First-principles data

| Compound | System | Functional | Remark | Result |
|---|---|---|---|---|
| the aqueous cleavage of the Si-N bond of SiF3-N(SiH3)2 (a cluster model of silicon nitride) by water (helped by H2SO4) | 3 further explicit waters, etchant at 1 mol/L, its parts already together, associative path | ωB97M-V/SMD//B3LYP-D4 | this method missed its lab check | relative free energy ΔG of the adduct INT3 at 25 °C with the separated reactants as reference -4.4 kJ mol⁻¹; Gibbs energy of the fourth transition state relative to the separated reactants (Si-O breaks and 2 H transfers, 25 °C) 39.1 kJ/mol; ΔG(INT4) vs. separated reactants (adduct, 25 °C) 12.5 kJ mol⁻¹; free-energy difference at 25 °C (fifth transition state, with Si–N cleavage, minus separated reactants) 22.6 kJ mol⁻¹; ΔG of the product complex vs. separated reactants (25 °C) -15.2 kJ mol⁻¹ |
| H-terminated Si(110) (one H per top-layer Si atom) | surface Si atom (bonded to H and 3 Si; level with the surface's top heavy atom; one of 12 alike) | HSE06 ΔSCF on r2SCAN+rVV10 geometries | - | silicon 2p3/2 ionisation energy referred to the vacuum level and calibrated against one measured line 104.18 eV; ΔBE(Si 2p3/2) vs. the substrate peak 0.22 eV |
| gas-phase ligand exchange Ru(Me-amd)2(CO)2 + AlH3 → RuH(Me-amd)(CO)2 + AlH2(Me-amd) | Me-amd: N,N'-dimethylacetamidinate | PW6B95-D3(BJ)//ωB97X-D3(BJ) | not checked against measurements; one step's saddle wasn't found in DFT | relative enthalpy ΔH of the singlet TS in step 1 of 2 at 298 K (separated reactants as zero) -92.2 kJ mol⁻¹ |
| SiHOH/W(110) | - | rev-vdW-DF2 | - | net QTAIM charge on the adsorbate -0.37 e; ΔΦ_ads at an area of 1.14 nm² per adsorbate -0.20 eV; top harmonic vibrational frequency of the adsorbed species 3708 1/cm |
| reaction MoHCp(CO)3(g) + 1/2 (CH3)2NNH2(g) → Mo(s) + CpH(g) + 1/4 CH2CHCCH(g) + 1/2 CH3NCH2(g) + 3/2 CO2(g) + 1/2 HCN(g) | - | ωB97M(2) with measured sublimation enthalpies | the same calculation in ωB97M-V missed its lab check | enthalpy change of the reaction at 298 K 0.54 eV |
| gaseous SnMe3(NEt2)⁻ | doublet, anion of: (diethylamido)trimethyltin | ωB97X-D3(BJ) | the ion is at best metastable | charge on the Sn atom from Hirshfeld population analysis (HPA) 0.28 e; minimum Hirshfeld partial charge on any one CH3 ligand -0.31 e; highest Hirshfeld charge on any one methyl ligand -0.25 e; net Hirshfeld charge on the diethylamide ligand -0.47 e; Hirshfeld spin population on the Sn atom 0.47; lowest integrated Hirshfeld spin density on a single CH3 ligand 0.01 |
| clean Si0.75Ge0.25(001)-2×1 | band of the symmetric Si-Cl stretch of Cl bonded to Si (mixed with the Si-Si stretch of SiH bonded to two Cl and Si; one mode per cell) at the reacting site after the step SiH2Cl2(g) → SiHCl2* + H* (at the two atoms of one dimer (bare Si and bare Si)), 2.4 nm² cell | PBEsol | the product may have lower forms | mean length of the bonds involved in the stretch 2.060 Å |
| the reaction CH3CH* → CH3C* + H* on Al3Ta(110) | - | non-spin-polarized r2SCAN+rVV10//rev-vdW-DF2 | the same calculation in rev-vdW-DF2 missed its lab check; these minima needn't be the lowest | Ea,fwd (from the adjacent pre-TS minimum) 0.573 eV; reverse activation barrier from the local minimum immediately after the transition state 0.198 eV |
| the reaction SiF(CH3)3* → Si(CH3)3* + F* on Ir(111) | - | harmonic transition-state theory on optB88-vdW//rev-vdW-DF2 | the same calculation in rev-vdW-DF2 missed its lab check on barriers | 200 °C forward rate constant, log10(k/s⁻¹) -1.2; 300 °C forward rate constant, log10(k/s⁻¹) 1.1; 400 °C forward rate constant, log10(k/s⁻¹) 2.7; lg(k_rev/s⁻¹) at 300 °C, site-normalised, unit coverages 8.5; log10 of the reaction probability per incident gas molecule at 300 °C -9.6 |
| a-InGaZnO4 at a low density of 5.24 g/cm³ | In atom (bonded to 4 O; to 5 O without the defect; 2.54 Å from the defect) at an O vacancy (charge +2; the missing O was bonded to 1 In, 1 Ga and 1 Zn; nearest metals In at 2.5 Å, Zn at 2.7 Å, Ga at 2.8 Å, Zn at 3.0 Å and In at 3.1 Å) | r2SCAN | not checked against measurements; a learned potential made the glass; without the cell's charged background, about 0.2 eV higher per unit of positive charge; with the core hole its sign may differ | initial-state In 1s binding energy relative to the average for indium in the defect-free film 0.99 eV; initial-state In 1s core-level binding energy shift relative to the same atom in the defect-free structure 0.41 eV |
| amorphous HfO2 with 6.7 OH per nm² | reaction CH3O3S* + H* → MeSO3H at a full inhibitor layer of methanesulfonic acid (bound by MeSO3H + OH* → CH3SO3* + H2O; 4.2 per nm²), 1.19 nm² cell | r2SCAN+rVV10 | this method missed its lab check on layers' densities and losses; a higher saddle may lie on the way; one patch of a glass that a learned potential made | energy barrier to reaction 1.34 eV |
| gas-phase HCl activation by Rh(CH2CHCH2)(CO) through oxidative addition to yield RhH(CH2CHCH2)Cl(CO) | - | ωB97X-D3(BJ) | - | ΔSr(T = 298 K, P = 1 bar) -142.2 J/(mol K); ΔZPE of reaction 9.3 kJ mol⁻¹ |